Simulation summary

two-layer MoSSe stack with atomic planes Se, Mo, S, S, Mo, Se from bottom to top, in AbA AbA stacking, under a vertical pressure of 4 GPa, sites lettered from the bottom, anions in capitals by rev-vdW-DF2 (remark: not checked against measurements; sensitive to the choice of valence shells) => stacking energy (enthalpy) relative to AbA BcB 215.88 meV per unit cell, d_int (distance between the layers' facing atomic planes) 3.260 Å